Simulation summary

Mg2Pb3S4Se (Imm2) ((001) in-plane biaxial strain of +1%) was studied in GGA-PBEsol, where its first-shell Pb bond distance (max.) equals 3.151 Å and its strain along the (001) plane normal equals -0.679 %. Within GGA-PBEsol, PdZnPb8 (C222) ((010) in-plane biaxial strain of +0.8%) is found to have a first-shell Pb bond distance (max.) of 3.002 Å and a strain along the (010) plane normal of -0.955 %. PbGe3Si2N8 (Pm) (-2.4% [010] uniaxial strain) was studied in GGA-PBE, where its first-shell Pb bond distance (max.) equals 2.173 Å and its mean ε_trans equals 0.414 %. Within GGA-PBE, Pb2ZrTiO6 (Pmm2) (+2% uniaxial strain along [001]) is found to have a first-shell Pb bond distance (max.) of 2.547 Å and a mean ε_trans of -0.480 %. Pb2SnO3 (P2_1/m) (-2.4% [100] uniaxial strain) was studied in rev-vdW-DF2, where its first-shell Pb bond distance (max.) equals 2.378 Å and its mean ε_trans equals 0.295 %. Within rev-vdW-DF2, SnPbO2 (Cmc2_1) ((001) in-plane biaxial strain of +4.5%) is found to have a first-shell Pb bond distance (max.) of 2.607 Å and a strain along the (001) plane normal of -3.871 %. Pb2LaNbO6 (C2/m) ((010) in-plane biaxial strain of -0.5%) was studied in GGA-PBE, where its first-shell Pb bond distance (max.) equals 2.546 Å and its strain along the (010) plane normal equals 0.406 %. Pb2FeTaO6 (Pmm2) (+2% biaxial strain in the (010) plane) was studied in GGA-PBE (remark: not the ground state), where its first-shell Pb bond distance (max.) equals 2.793 Å and its strain along the (010) plane normal equals -1.710 %. Within GGA-PBEsol, Pb2TiSnO6 (Pmm2) ((001) in-plane biaxial strain of -1.5%) is found to have a first-shell Pb bond distance (max.) of 2.828 Å and a strain along the (001) plane normal of 2.600 %. Within GGA-PBEsol, MgPb2Se2Te (Imm2) ((010) in-plane biaxial strain of +1.5%) is found to have a first-shell Pb bond distance (max.) of 3.295 Å and a strain along the (010) plane normal of -0.333 %. Pb7SnS4Se4 (Cmmm) ((100) in-plane biaxial strain of -0.5%) was studied in GGA-PBEsol, where its first-shell Pb bond distance (max.) equals 3.016 Å and its strain along the (100) plane normal equals 0.365 %. Within GGA-PBE, CaPbSn2O6 (Amm2) (under 8 GPa pressure) is found to have a first-shell Pb bond distance (max.) of 2.694 Å and a volume strain εV of -5.428 %.